First-principles data

Task: estimate the DFT-r2SCAN result for Ti₂Ni₂Sn in Cmmm.
Answer: perceptual lightness L* 78, redness (a*) 3, yellowness (b*) -2 and C* 3

Task: estimate the r²SCAN+U+rVV10 result for LiTl₂VCl₅ in Cmc2₁.
Answer: average QTAIM atomic volume of Li 3.6 Å^3, average QTAIM atomic volume of Tl 29.6 Å^3, average QTAIM atomic volume of V 11.8 Å^3 and average QTAIM atomic volume of Cl 30.1 Å^3

Q: What does DFT-r2SCAN give for Ni₄InSn₆ in I4̄2m?
A: The formation energy from the elements is 0.0 eV/atom.

Task: estimate the r²SCAN+rVV10 result for C₈H₁₄N₆S₂Zn in P1̄.
Answer: formation energy from the elements -0.1 eV/atom

Task: estimate the DFT-r2SCAN result for Ni8Zn2In in C2/m.
Answer: Ni-3d N(E_F) per eV per Ni atom 0.89, Zn-3d N(E_F) per eV per Zn atom 0.013, In-5s N(E_F) per eV per In atom 0.052 and In-5p N(E_F) per eV per In atom 0.24

Task: estimate the DFT-r2SCAN result for La₂IrAl₃ in P6₃/mmc.
Answer: interband ε_2 at 0.5 eV 24, interband ε_2 at 0.75 eV 32, interband ε_2 at 1 eV 25, interband ε_2 at 1.25 eV 24, interband ε_2 at 1.5 eV 23 and interband ε_2 at 2 eV 31

Task: estimate the DFT-r2SCAN result for WRhIr₂ in Ama2.
Answer: minimum Ir–Ir interatomic distance 2.69 Å, nearest-neighbour bond length d(W–Ir) 2.70 Å and nearest-neighbour bond length d(W–Rh) 2.70 Å

Task: estimate the DFT-r2SCAN result for Ca₂InSnN in P4/mmm.
Answer: real part of the dielectric constant at a wavelength of 633 nm -0.80 and imaginary permittivity ε″ at 633 nm 23